Simulation summary

Stillinger-Weber (force field) predicts that orthorhombic Cd2ZnSe2Te (Imm2) has a Debye temperature ΘD from the average sound velocity of 240.4 K.

MACE-MPA-0 (machine-learned potential) gives ZnHgHf2O6 (R32) (1 + 1 superlattice) a Debye temperature ΘD from the average sound velocity of 404.7 K.

MACE-MPA-0 (machine-learned potential) gives monoclinic ordered Mg0.25Zn0.25Cd0.5O (Cm) (superlattice, 1/1 stacking) a Debye temperature ΘD from the average sound velocity of 304.9 K.

MACE-MPA-0 (machine-learned potential) predicts that monoclinic RuPtNi2Si2Ge2 (Pm) (superlattice, 1/1 stacking) has a Debye temperature ΘD from the average sound velocity of 363.5 K.

MACE-MPA-0 (machine-learned potential) gives monoclinic PdPtSi2 (P2_1/m) (superlattice, 1/1 stacking) a Debye temperature ΘD from the average sound velocity of 348.3 K.

MACE-MPA-0 (machine-learned potential) predicts that monoclinic ordered RuNiGe0.5Si1.5 (Pm) has a Debye temperature ΘD from the average sound velocity of 479.0 K.

PET-OMAD-S (machine-learned potential) predicts that orthorhombic ordered Ta0.5Nb0.5WCN (Pmm2) (superlattice, 1/1 stacking) has a Debye temperature ΘD from the average sound velocity of 599.8 K.

GGA-PBEsol predicts that tetragonal ordered GaSb0.5As0.5 (P-4m2) (superlattice, 3/3 stacking) (remark: doubtful) has a Debye temperature ΘD from the average sound velocity of 267.6 K.